Calculated properties

Compound  Space group  System  Theory  Remark  Result  lab value
orthorhombic Nb2S5  #62  -  HSE06  -  theoretical direct gap Eg,dir 1.522 eV; median optical transition energy 3.767 eV  -
orthorhombic TiCu3Al8  #21  -  PET-MAD-S 1.6 (machine-learned potential)  -  lowest zone-centre optic mode frequency (negative when imaginary) -101.6 cm⁻¹  -
orthorhombic Mo3NbW2Ag2  #25  3 GPa  GGA-PBEsol  -  V/N 15.9 Å³ per atom  -
trigonal ZnSbAs  #156  -  r²SCAN  -  V/N 21.6 Å³ per atom  -
orthorhombic Sc2S2Te  #71  +1.5% (001) biaxial strain  GLLB-SC  -  theoretical energy band gap 2.02 eV  -
trigonal SrScNi2Ga2  #164  -  rev-vdW-DF2  -  density of states within about 0.2 eV of the Fermi energy 0.820 states/eV per atom  -
Y2Cu4As5  I4/mmm  +1.6% uniaxial strain along [110], other dimensions held  GGA-PBEsol  -  density of states within about 0.4 eV of the Fermi energy 0.306 states/eV per atom; strain energy Es 2.310 meV per atom; uniaxial stress (tension positive) 2.517 GPa  -
TiTa4  Fmmm  -  SevenNet-0 (machine-learned potential)  -  V/N 18.1 Å³ per atom  -
hexagonal Ti3Pd2PtIn3  #189  -  HSE06  -  magnetic moment per atom 0.29 Bohr magnetons per atom  -
rock-salt thorium nitride  #225  -  CHGNet 0.3.0 (machine-learned potential)  -  polycrystalline longitudinal elastic wave velocity vl 4.867 km/s; transverse wave speed cT in a polycrystalline solid 2.180 km/s; Debye temperature ΘD from the average sound velocity 283.2 K  Debye temperature 284 K (calorimetric)
tetragonal V2CrMo  #123  -  r²SCAN  -  mass per unit volume 7.812 g/cm3; average nearest-neighbor distance 2.584 Å; unit cell dimension a 4.213 Å; lattice parameter c 2.992 Å; mean bond length between the Mo site and its 8 nearest neighbours 2.584 Å  -
tetragonal FeCo15Ni4  #123  2.5 GPa  GGA-PBEsol  -  density of states within about 0.4 eV of the Fermi energy 1.111 states/eV per atom; spin polarization around the Fermi energy -58.00 %; max. atomic spin moment ms 2.440 μB  -
tetragonal Ti2RuSi2  #127  -1.6% uniaxial strain parallel to [100]  HLE17  -  density of states within about 0.2 eV of the Fermi energy 0.638 states/eV per atom  -
C5H12Cl2N4OZn  P-1  at 1.5 GPa  HSE06+D3(BJ)  -  theoretical energy band gap 5.72 eV  -
hexagonal TiZnGa  #194  -  HSE06  without LO-TO splitting  highest optical phonon frequency at Γ 259 cm⁻¹  -
In3BAs2Sb2  P3m1  -  r2SCAN+D3(BJ)  -  density of states within about 0.2 eV of the Fermi energy 0.123 states/eV per atom  -